## ordered Ge1.5Si5.5C [#1], N incorporated on the C sublattice (N_C) (next to 4 Si), substituted fraction x = 1/4
GFN1-xTB (tight binding) results
DOS within ~0.4 eV of E_F: 0.175 states/eV per atom

## In2Y6N [#225]
rMS-RPBEl results
remark: doubtful
DOS within ~0.4 eV of E_F: 0.740 states/eV per atom

## B2 cobalt aluminide
SCAN results
DOS within ~0.4 eV of E_F: 0.461 states/eV per atom

## ordered RhIn0.2Al0.8 [#123]
r²SCAN+SOC results
DOS within ~0.4 eV of E_F: 0.246 states/eV per atom

## Mn2MoSi [#12]
WC results
DOS within ~0.4 eV of E_F: 0.611 states/eV per atom

## VZr3Te8 [#166]
LDA results
DOS within ~0.4 eV of E_F: 0.516 states/eV per atom
spin polarization near the Fermi level: 41.01 %
largest atomic spin magnetic moment: 1.749 μ_B

## PdPt4Rh3 [#12]
r2SCAN results
DOS within ~0.4 eV of E_F: 1.549 states/eV per atom

## Ca2Pt4ZnSi3 [P-4m2], neutral Ca-on-Zn antisite, 40-atom cell
HSE06 results
DOS within ~0.4 eV of E_F: 0.415 states/eV per atom

## SnWS2Te2 [#8], Sb incorporated on the Te sublattice (Sb_Te) (9-fold site), substituted fraction x = 1/12
HSE06 results
DOS within ~0.4 eV of E_F: 0.238 states/eV per atom

## Y8SbTe4Se3 [#166], P incorporated on the Te sublattice (P_Te) (site 1 of 2), substituted fraction x = 1/8
HISS results
DOS within ~0.4 eV of E_F: 0.352 states/eV per atom

## PdTi8Si2Sb4 [#5], neutral Pd-on-Sb antisite (Pd_Sb), 30 atoms/cell
PBEsol results
remark: doubtful: it relaxed to a cell whose proportions differ from the given one's by over 8%
DOS within ~0.4 eV of E_F: 0.991 states/eV per atom

## PdCo7Si2Ge2 [Pm], neutral Ge vacancy (site 2 of 2), 24-atom cell
r²SCAN+rVV10 results
DOS within ~0.4 eV of E_F: 0.580 states/eV per atom
spin polarization near the Fermi level: -41.59 %
net spin magnetisation per cell: 16.29 μ_B
largest atomic spin magnetic moment: 1.784 μ_B